Computed values

According to ωB97M-V without VV10//ωB97X-D3(BJ), gaseous AlBr3(thf) (name: tribromo(tetrahydrofuran)aluminium) has a net dipole moment of 7.39 D.
According to r2SCAN+rVV10, the reaction Si-Si + HF → Si-F + H-Si of one molecule with one Si-Si bond in amorphous Si:H at 10 at.% H concentration (cell composition H$_{12}$Si$_{108}$) (at one 2.49 Å bond picked for a low transition state, with the attacked Si bonded to 4 Si, and the leaving Si to 4 Si at angles of 82°, 111° and 132° to the bond, before the molecule comes) (remark: a learned potential made the glass) has a net Bader charge of the silicon atom under attack of -0.03 e and an atoms-in-molecules (AIM) net charge of the leaving silicon of -0.03 e.
At the TASK level, an N-Si2Ga dangling bond near the polar GaN/Si$_{3}$N$_{4}$ interfaces (Ga-face (0001) GaN/a-Si$_{3}$N$_{4}$ interface 1, 1.4 Å into the Si$_{3}$N$_{4}$) (remark: one site in one model; one charge is only metastable; the glass itself may hold the carrier; the same calculation in HSE06 missed its lab check) shows an ε(0/-1) − E$_{VBM}$, GaN of 0.11 eV.
According to ωB97X-D3(BJ), the gas-phase abstraction RhCl(PF3)2 + H → Rh(PF3)2 + HCl has a transition-state entropy at 298 K and 1 bar (relative to the separated reactants, doublet path) of -80.5 J/(mol K) and a zero-point contribution to the transition-state enthalpy (relative to the separated reactants, doublet path) of 9.6 kJ/mol.
According to HSE06 on r2SCAN+rVV10 geometries, a free-standing (010) film of 6 cation layers cut from monoclinic (P21/c) Hf0.5Zr0.5O2 (Hf and Zr in alternate planes, with 2 × (O replaced by NH) on each face per 27 Å² cell) (remark: not checked against measurements; sensitive to the arrangement of H; the k-mesh can miss a band edge) has an electron affinity from the bulk CBM, averaged over both surfaces of 1.12 eV.
According to RPBE, O2 adsorbed on bare Rh(111) (coverage 1.01 per nm², intact) (remark: the same calculation in r2SCAN+rVV10 missed its lab check) has an adsorption energy (negative if bound) of -0.98 eV.
At the transition-state theory on HSE06-D3(BJ)//r2SCAN+rVV10 level, the reaction MoOF3* + H2 → MoHF3(OH)* on amorphous Si$_{3}$N$_{4}$ slab with NH$_{2}$ and NH densities of 4.3 and 4.3 nm⁻² bearing the N-MoOF$_{3}$* species left when MoOF$_{4}$ reacts with N-H* and gives off HF (A = 1.16 nm², P = 10 Pa) (remark: not checked against measurements; its edge-sharing tetrahedra may be unusually reactive; one patch of a glass that a learned potential made; the product can fall back, so it assumes a further step that takes 1 s; the slab has a lower form; with estimated vibrations) shows a base-10 logarithm of the per-site net rate in s⁻¹ at 150 °C, assuming no competing reactions of -25.2, a base-10 logarithm of the per-site net rate in s⁻¹ at 250 °C, assuming no competing reactions of -22.3, a base-10 logarithm of the per-site net rate in s⁻¹ at 350 °C, assuming no competing reactions of -20.4 and a base-10 logarithm of the per-site net rate in s⁻¹ at 450 °C, assuming no competing reactions of -19.0.
According to HSE06 on r2SCAN geometries, an O atom (bonded to 2 In and 2 Zn; 2.60 Å from the defect) at an O vacancy (charge +2; the missing O was bonded to 1 In, 1 Ga and 2 Zn; nearest metals Zn at 2.1 Å, Zn at 2.1 Å, In at 2.4 Å, Ga at 2.6 Å and In at 3.0 Å) in a-In–Ga–Zn–O with cation ratio In:Ga:Zn = 2:1:3 (remark: such values missed their lab check; a learned potential made the glass) has a ¹⁷O QCC (C_Q) of 1.52 MHz.
According to harmonic transition-state theory on rev-vdW-DF2, the loss of one Cl atom from adsorbed MoOCl$_{4}$ to the Mo(110) surface, leaving MoOCl$_{3}$* and Cl*, at a C$_{2}$H$_{5}$ precoverage of 3.6 per nm² (supercell area of 1.12 nm²) (remark: this method missed its lab check on clean surfaces' barriers; the layer rearranges into a higher form than its reference, and a lower one may exist; an adsorbed state may be short-lived; it may split as it lands; may be too fast, as any rise to the separated fragments isn't counted) has a log10(k$_{1}$/s⁻¹), forward step, T = 200 °C of 11.3, a log10(k$_{1}$/s⁻¹), forward step, T = 300 °C of 11.6 and a log10(k$_{1}$/s⁻¹), forward step, T = 400 °C of 11.7.
At the r2SCAN meta-GGA level, an extra O atom in amorphous TaC (in one cell, at the highest saddle of the easiest endless path, with nearby atoms Ta 1.95, Ta 1.96, Ta 1.99 Å away) (remark: a learned potential made the glass) shows a Bader charge Q$_{B}$ of oxygen of -1.24 e, an approximate partial atomic volume of oxygen of 11.6 Å3 and a Δr$_{max}$ over all host atoms (found for C) of 0.75 Å.
According to DD-RSH-CAM, P-site O (O$_{P}$) in cubic AlP (remark: this method missed its lab check on levels) has a zero-phonon transition energy for hole capture by the q = 0 defect of 1.84 eV, a relaxation energy for hole capture in charge state 0 of 0.51 eV, an average phonon energy for hole capture in charge state 0 of 37 meV, a lower-bound Huang-Rhys factor for capture of a hole by the defect with charge 0 of 13.7, a classical activation energy for non-radiative capture of a hole by the defect with charge 0 of 0.85 eV and an emission peak energy for radiative hole capture in charge state 0 of 1.32 eV.
At the a collision-limit estimate on CCSD(T)//PBE0-D3(BJ) level, the gas-phase reaction IrCp(CO)(N2) → IrCp(CO) + N2 (remark: not checked against measurements; a ground state's spin is unsure) shows a log10 of an upper bound on the high-pressure rate constant in s⁻¹ at 200 °C of 3.6, a log10 of an upper bound on the high-pressure rate constant in s⁻¹ at 300 °C of 6.1 and a log10 of an upper bound on the high-pressure rate constant in s⁻¹ at 400 °C of 7.8.